DFT results

amorphous SiO2 with Si-CH3 at a density of 4.1 nm⁻², one impact of a neutral 25 eV Ar atom, straight down the normal, aimed 1.54 Å off the O atom sitting 3.2 Å below the top and 1.40 Å off the O atom sitting 5.8 Å below the top, slab at 0 K, depth measured downward from the host's highest atom, negative above / r2SCAN molecular dynamics (remark: the total energy wasn't well conserved; one trajectory, not a mean; a learned potential made the glass) / gain in potential energy (at 465.2 fs) 3.99 eV / gain in potential energy (at 505.7 fs) 3.29 eV
initially adsorbate-free TiN(100) slab with Cl added at an areal density of 5.6 nm⁻², recoil ejection of TiCl from the surface, 8.294 eV center-of-mass recoil of TiCl along the outward normal, with its Ti atom 2.25 Å below the highest atom and 5 Ti-N bonds to the substrate, cell area 0.71 nm², T = 0 K, one trajectory / r2SCAN molecular dynamics / gain in potential energy (at 157.31 fs) 7.14 eV
reconstructed clean m-HfO2(001) surface, subsequently with O exchanged for 2 F (5.7 per nm²), recoil ejection of HfF from the surface, 12.41 eV kick of the HfF group as a whole away from the surface along its normal, attached through 3 Hf-O and 3 Hf-F bonds, Hf 1.69 Å below the topmost atom, 1.06 nm² cell at 0 K, one trajectory / r2SCAN molecular dynamics (remark: may be off, as the trajectory didn't conserve energy well) / gain in potential energy (at 183.32 fs) 8.34 eV / gain in potential energy (at 240.32 fs) 9.49 eV / gain in potential energy (at 306.18 fs) 9.53 eV
Si(111) surface with every top-layer atom capped by a single F, recoil ejection of Si from the surface, kick along the outward normal to Si, 4 Si-Si bonds to the surface, 2.36 Å below the highest atom, 1.15 nm² cell at 0 K, one trajectory at 13.01 eV recoil / r2SCAN molecular dynamics / gain in potential energy (at 5.8 fs) 1.26 eV / gain in potential energy (at 12.03 fs) 3.08 eV / gain in potential energy (at 17.71 fs) 4.61 eV / gain in potential energy (at 25.49 fs) 6.29 eV / gain in potential energy (at 34.48 fs) 7.10 eV / gain in potential energy (at 42.85 fs) 7.67 eV